Tb2MoSi2 in C2/m, no. 12, (20-1)-oriented surface by r²SCAN => vacuum work function 2.79 eV
AlNb2N3 in P63/mmc, no. 194, (10-10)-oriented surface by r²SCAN => vacuum work function 3.70 eV
Nb9O in Im-3m, no. 229, (110)-oriented surface by r²SCAN => vacuum work function 4.35 eV
CaPd2As2 in I4/mmm, no. 139, (103)-oriented surface by r²SCAN => vacuum work function 4.05 eV